Q: What does DFT (PBEsol) give for NbHfEuKO₆ (P4/nmm)?
A: The net moment is 0.68 μB per atom.

Task: estimate the DFT (r2SCAN) result for the Ru-Pt-Ag compound Ru₂PtAg (P3m1) (P = 8 GPa).
Answer: density of states within about 0.4 eV of the Fermi level 0.639 states/eV per atom

Task: estimate the DFT (LDA) result for SnSi₂O₆ (C2) ((010) in-plane biaxial strain of -1.2%).
Answer: calculated band gap 3.13 eV

Task: estimate the DFT (PBEsol) result for the gallium aluminum nitride GaAl₆N₇ (R3m) ((0001) in-plane biaxial strain of -1.5%).
Answer: calculated band gap 2.63 eV